fluorinated α-Al2O3(0001), with 15.3 F per nm², ligand transfer F* + Ga(CH3)3 → CH3* + GaF(CH3)2, which hands CH3 to a top Al atom (originally bonded to 3 O and 3 F), 1.37 nm² cell
functional: r2SCAN+rVV10
remark: this method missed its lab check on barriers
activation barrier (from the adsorbed state): 1.64 eV
transition-state energy (relative to the separated reactants): 1.24 eV

otherwise H-passivated Si(110) surface, reaction Si2H6(g) → SiH3* + SiH3* (dissociative adsorption) at two bonded surface atoms (bare Si and bare Si), 1.25 nm² simulation cell
functional: HSE06-D3(BJ)//r2SCAN+rVV10 with a ωB97M-V cluster correction
remark: r2SCAN+rVV10 missed its lab check on barriers
activation barrier (from the adsorbed state): 0.58 eV
transition-state energy (relative to the separated reactants): 0.04 eV
reverse barrier: 2.70 eV
overall barrier (largest rise from any state to a later one): 0.58 eV

amorphous Hf2Si2O5N2, reaction Si-N + NH3 → Si-NH2 + H-N of one molecule with one Si-N bond, at one 1.78 Å bond picked for a low transition state, with the attacked Si bonded to 2 O and 2 N, and the leaving N to 1 Si and 3 Hf at angles of 98°, 112° and 136° to the bond
functional: r2SCAN+rVV10
remark: barely checked against measurements; a learned potential made the glass; other bonds change too; probably about 0.2 eV too low, to judge by coupled cluster on molecules; the search is unsure in glasses with a metal; the highest of 2 saddles; includes the molecule's move from another atom, where it may react more easily; a higher saddle may lie on the way
activation barrier (from the molecule's lowest state beside the bond): 0.41 eV

AlN(000-1)-(2×2)-Al_ad, clean surface, reaction Ga(CH3)3(g) → Ga(CH3)2* + CH3* (dissociative adsorption; Ga(CH3)2 goes to the N rest atom and CH3 to the Al adatom) at an adatom and the nearest rest atom (bare Al and bare N), 1.00 nm² simulation cell
functional: RPBE//r2SCAN+rVV10
remark: r2SCAN+rVV10 missed its lab check on barriers
activation barrier (from the adsorbed state): 0.07 eV
transition-state energy (relative to the separated reactants): -1.32 eV
reverse barrier: 1.00 eV

bare WC(0001), ending in W, reaction H2 → H* + H*, 0.88 nm² periodic slab model
functional: r2SCAN+rVV10
remark: this method missed its lab check on barriers
activation barrier (from the adsorbed state): 0.18 eV
transition-state energy (relative to the separated reactants): -0.35 eV

bare (110) face of molybdenum, reaction toluidine → C7H8N* + H* (by C-H scission; toluidine = p-toluidine), 1.12 nm² periodic slab model
functional: RPBE//r2SCAN+rVV10
remark: r2SCAN+rVV10 missed its lab check on barriers
activation barrier (from the adsorbed state): 0.68 eV
transition-state energy (relative to the separated reactants): -0.49 eV

α-cristobalite SiO<sub>2</sub>(101) with 4.9 single Si-OH groups per nm², reaction O-Si(SiCl3)Cl2* + H2O → O-Si(SiCl3)Cl(OH)* + HCl (co-reactant's ligand exchange; following O-H* + Si2Cl6 → O-Si(SiCl3)Cl2* + HCl; the grafted Si is bonded to one O of the surface; SiCl3 = trichlorosilyl), 1.63 nm² simulation cell
functional: ωB97M-V//r2SCAN+rVV10
remark: r2SCAN+rVV10 missed its lab check on barriers
activation barrier (from the adsorbed state): 0.53 eV
transition-state energy (relative to the separated reactants): -0.08 eV
reverse barrier (from the adsorbed products): 0.55 eV

Cu(100), with half a layer of Cl in fourfold hollows (c(2×2)), reaction Cl* + BuSH → SBu* + HCl (BuSH = butanethiol), 1.01 nm² periodic slab model
functional: r2SCAN+rVV10
remark: this method missed its lab check on barriers
activation barrier (from the adsorbed state): 1.27 eV
transition-state energy (relative to the separated reactants): 0.85 eV